Simulation summary

Crystal; Symmetry; System; Theory; Remark; Hf-177 isotropic HFCC [MHz]; Dipolar ¹⁷⁷Hf hyperfine coupling constant T (A∥ = a_iso + 2T) [MHz]
monoclinic HfO2; P21/c; S on O's site next to Ti on Hf's site, charge +1, spin 1/2, on the O site with 3 Hf at a mean 2.08 Å, about C1 symmetry, nucleus: Hf with 6 O at 2.03 to 2.21 Å and 1 S at 2.87 Å, 2.87 Å from the atom with the most spin; PBEsol on HSE06 geometries; "this charge is never the stable one; the isotropic part lacks core polarization"; 11.5; 3.90